Simulation summary

| Crystal | Symmetry | Case | Functional | Remark | Result |
|---|---|---|---|---|---|
| ordered Cd0.2Zn0.8S | P3m1 | zinc monovacancy, site 1b at 1/3 2/3 0.1 | r2SCAN with HSE06 band edges | further charges may be stable | double acceptor level (-2/-1) above Ev 0.97 eV; double acceptor level (-2/-1) below Ec 1.59 eV |
| BaP10 | Cmc2_1 | substitutional oxygen on the phosphorus site, site 4a at 0 0.19 0.58 | DFT-HSE06 | - | transition level (-1/+1) above Ev 1.12 eV; transition level (-1/+1) below Ec 0.82 eV |
| Ba3NaO6Ta | R-3c | substitutional potassium on the barium site | r2SCAN with HSE06 band edges | - | acceptor level (-1/0) above Ev 0.99 eV; acceptor level (-1/0) below Ec 3.93 eV |
| BaTe | P6_3/mmc | tellurium monovacancy | DFT-HSE06 | further charges may be stable | double donor level (+1/+2) above Ev 1.07 eV; double donor level (+1/+2) below Ec 0.94 eV; donor level (0/+1) above Ev 1.89 eV; donor level (0/+1) below Ec 0.12 eV |
| aragonite (CCaO3) | - | substitutional yttrium on the calcium site | r2SCAN with HSE06 band edges | further charges may be stable | transition level (-1/+1) above Ev 4.34 eV; transition level (-1/+1) below Ec 1.87 eV |
| AlCuTe4Zn2 | I-42m | interstitial hydrogen atom | DFT-HSE06 | - | transition level (-1/+1) above Ev 0.83 eV; transition level (-1/+1) below Ec 1.43 eV |
| ordered InAs0.875P0.125 | F-43m | native phosphorus interstitial | DFT-HSE06 | - | donor level (0/+1) above Ev 0.40 eV; donor level (0/+1) below Ec 0.13 eV |
| α-Al2O3 | R-3c | substitutional germanium on the aluminum site neighboring substitutional lanthanum on the aluminum site | DFT-HSE06 | - | triple donor level (+2/+3) above Ev 0.06 eV; triple donor level (+2/+3) below Ec 8.05 eV; double donor level (+1/+2) above Ev 0.46 eV; double donor level (+1/+2) below Ec 7.64 eV; transition level (-1/+1) above Ev 5.63 eV; transition level (-1/+1) below Ec 2.48 eV |
| cubic N4Si3 | - | nitrogen monovacancy | DFT-HSE06 | - | acceptor level (-1/0) above Ev 4.49 eV; acceptor level (-1/0) below Ec 0.26 eV |
| wurtzite CdSe | P63mc | Br on Se's site | DFT-HSE06 | - | donor level (0/+1) above Ev 1.57 eV; donor level (0/+1) below Ec 0.02 eV |
| 2H-AlN | - | substitutional hafnium on the aluminum site neighboring substitutional magnesium on the aluminum site | PBE0 | - | donor level (0/+1) above Ev 0.60 eV; acceptor level (-1/0) above Ev 5.75 eV |
| ordered Ga0.5Al0.5P | P-4m2 | phosphorus monovacancy | r2SCAN with HSE06 band edges | further charges may be stable | transition level (+1/+3) above Ev 0.24 eV; transition level (+1/+3) below Ec 2.05 eV; donor level (0/+1) above Ev 1.47 eV; donor level (0/+1) below Ec 0.81 eV; acceptor level (-1/0) above Ev 1.56 eV; acceptor level (-1/0) below Ec 0.73 eV |
| Ga4HgSb4Te | R3m | gallium on the mercury site | r2SCAN+rVV10 with HSE06 band edges | - | donor level (0/+1) above Ev 0.57 eV; donor level (0/+1) below Ec 0.00 eV |
| CuGaSe3Zn | Cm | gallium on the zinc site | DFT-HSE06 | - | donor level (0/+1) above Ev 1.18 eV; donor level (0/+1) below Ec 0.01 eV |
| Li2MgSi | P-43m | substitutional copper on the magnesium site, site 3c at 0 0.5 0.5 | r2SCAN with HSE06 band edges | - | acceptor level (-1/0) above Ev 0.01 eV; acceptor level (-1/0) below Ec 0.49 eV |
| HgTe3Zn2 | Cc | tellurium on the zinc site, site 4a at 0.0 0.42 0.0 | DFT-HSE06 | - | double donor level (+1/+2) above Ev 0.19 eV; double donor level (+1/+2) below Ec 1.25 eV; donor level (0/+1) above Ev 0.44 eV; donor level (0/+1) below Ec 1.00 eV; transition level (-2/0) above Ev 1.18 eV; transition level (-2/0) below Ec 0.26 eV |
| Ag2MgSe4Sn | I-4 | tin monovacancy | DFT-HSE06 | - | double donor level (+1/+2) above Ev 0.47 eV; double donor level (+1/+2) below Ec 0.84 eV |
| LaV3O9 | P21/m | Mg on La's site | r2SCAN with HSE06 band edges | further charges may be stable | transition level (-1/+1) above Ev 1.36 eV; transition level (-1/+1) below Ec 2.84 eV |
| bixbyite In2O3 | Ia-3 | S on O's site | PBE0 | the host may rearrange around S_O(+4); S_O(+4) may not be converged | transition level (+2/+4) above Ev 1.19 eV |
| wolframite-type InO4V | - | indium on the vanadium site | r2SCAN with HSE06 band edges | further charges may be stable | double acceptor level (-2/-1) above Ev 0.96 eV; double acceptor level (-2/-1) below Ec 2.07 eV |
| O6RhSr2Ta | I4/m | tantalum monovacancy | r2SCAN with HSE06 band edges | further charges may be stable | transition level (-5/-4) above Ev 1.62 eV; transition level (-5/-4) below Ec 1.40 eV |
| brannerite CdO6V2 | - | cadmium on the vanadium site | DFT-HSE06 | - | acceptor level (-1/0) above Ev 2.14 eV; acceptor level (-1/0) below Ec 1.54 eV; transition level (-3/-1) above Ev 2.41 eV; transition level (-3/-1) below Ec 1.28 eV |
| scheelite LuNbO4 | I4_1/a | native niobium interstitial | DFT-HSE06 | - | transition level (+4/+5) above Ev 2.98 eV; transition level (+4/+5) below Ec 2.37 eV; transition level (+3/+4) above Ev 3.14 eV; transition level (+3/+4) below Ec 2.21 eV; triple donor level (+2/+3) above Ev 3.21 eV; triple donor level (+2/+3) below Ec 2.14 eV |
| HO8P2RbZn2 | P-1 | substitutional carbon on the oxygen site, site 2i at 0.43 0.7 0.55 | r2SCAN with HSE06 band edges | - | double donor level (+1/+2) above Ev 0.96 eV; double donor level (+1/+2) below Ec 5.00 eV; donor level (0/+1) above Ev 3.22 eV; donor level (0/+1) below Ec 2.74 eV; acceptor level (-1/0) above Ev 3.77 eV; acceptor level (-1/0) below Ec 2.19 eV |